Computed values

| formula | symmetry | theory | result |
|---|---|---|---|
| orthorhombic Ba₂CaGaTe₅ | #36 | r²SCAN+rVV10 | quadrupole coupling size (Ga) 8.96 MHz; highest NQR line (Ga) 4.61 MHz |
| RbNdS2 | R-3m | r²SCAN+rVV10 | quadrupole coupling size (S) 0.107 MHz; highest NQR line (S) 0.054 MHz |
| tetragonal Sc₉In₂Ga | #123 | r²SCAN | quadrupole coupling size (Ga) 2.45 MHz; highest NQR line (Ga) 1.22 MHz |
| monoclinic CsBiGeS₄ | #14 | r²SCAN+rVV10 | quadrupole coupling size (Bi) 104 MHz; highest NQR line (Bi) 17.0 MHz; field gradient Vzz (Ge) -2.69 ×10²¹ V/m²; field gradient's asymmetry (Ge) 0.98; quadrupole coupling size (Ge) 12.7 MHz; highest NQR line (Ge) 1.95 MHz |
| tetragonal NiCoTeO₆ | #102 | r²SCAN+U | quadrupole coupling size (Co) 132 MHz; highest NQR line (Co) 28.1 MHz; field gradient Vzz (Te) 2.51 ×10²¹ V/m²; field gradient's asymmetry (Te) 0.02 |
| hexagonal SrPdAl₉ | #194 | r²SCAN | quadrupole coupling size (Pd) 18.1 MHz; highest NQR line (Pd) 5.42 MHz |
| orthorhombic NaBaZrF₇ | #62 | r²SCAN | quadrupole coupling size (Ba) 30.2 MHz; highest NQR line (Ba) 15.2 MHz; field gradient Vzz (Zr) 6.97 ×10²¹ V/m²; field gradient's asymmetry (Zr) 0.75; quadrupole coupling size (Zr) 29.7 MHz; highest NQR line (Zr) 8.18 MHz |
| monoclinic K₂CaPbF₆ | #14 | r²SCAN | quadrupole coupling size (Ca) 0.659 MHz; highest NQR line (Ca) 0.138 MHz; field gradient Vzz (Pb) 4.00 ×10²¹ V/m²; field gradient's asymmetry (Pb) 0.60 |
| tetragonal Ti₂PtIn | #123 | r²SCAN | quadrupole coupling size (In) 186 MHz; highest NQR line (In) 31.0 MHz |
| hexagonal Sc₃Zr₃PdTe₂ | #189 | r²SCAN | quadrupole coupling size (Zr) 22.2 MHz; highest NQR line (Zr) 6.04 MHz; field gradient Vzz (Pd) 17.8 ×10²¹ V/m²; field gradient's asymmetry (Pd) 0.00; quadrupole coupling size (Pd) 285 MHz; highest NQR line (Pd) 85.4 MHz |
| tetragonal CsMg₄BiSb₂ | #123 | r²SCAN+rVV10 | quadrupole coupling size (Mg) 8.55 MHz; highest NQR line (Mg) 2.52 MHz; field gradient Vzz (Bi) 4.95 ×10²¹ V/m²; field gradient's asymmetry (Bi) 0.00; quadrupole coupling size (Bi) 50.5 MHz; highest NQR line (Bi) 8.41 MHz |
| cubic Sc₄CoAl | #216 | r²SCAN | quadrupole coupling size (Al) 3.60 MHz; highest NQR line (Al) 1.08 MHz |